When IrN2 [P21/c] is calculated with hybrid DFT (HSE06), the energy of formation is 0.3 eV/atom.
When tetragonal ZrTiGe [I4/mmm] is calculated with hybrid DFT (HSE06) (remark: doubtful: it includes the strain energy of another functional's geometry), the energy of formation is -0.8 eV/atom.
When tetragonal Ba2AgSbO6 [I4/m] is calculated with hybrid DFT (HSE06), the energy of formation is -1.7 eV/atom.
When Cs2Y2S3Te [P3m1] is calculated with DFT (r2SCAN), the energy of formation is -2.0 eV/atom.
When tetragonal SrCu2AsSb [P4/nmm] is calculated with DFT (r2SCAN), the energy of formation is -0.6 eV/atom.
We ran hybrid DFT (HSE06) on RuRh8 [I4/mmm] (remark: doubtful: it includes the strain energy of another functional's geometry) and found that its energy of formation is 0.0 eV/atom.
When rhombohedral BaSr2La4O9 [R3] is calculated with DFT (r2SCAN), the energy of formation is -3.4 eV/atom.
We ran DFT (LDA) on orthorhombic YAgTeS [Cmm2] and found that its energy of formation is -1.2 eV/atom.